Computed values

r²SCAN+D3(BJ) gives a vanadium substitutional on W (next to 5 S and 1 Te) in S5 Te3 W4 (Cm) (1 out of 8) a substitution energy of -0.5 eV.
PBEsol predicts that an isolated sheet of In2 S1 Se2 has a lattice constant a of 3.857 Å, a lattice constant b of 6.855 Å and a height between the outermost atoms of 6.425 Å.
PBEsol gives the (001) surface of epsilon-FeSi (P213) (11.1 Å film) (remark: doubtful) a work function of 4.7 eV.
HSE06@PBE predicts that the (001) surface plane of ZrGeO4 (zirconium orthogermanate) (I4_1/a) (5.3-Å-thick slab) has a calculated band gap of 5.6 eV.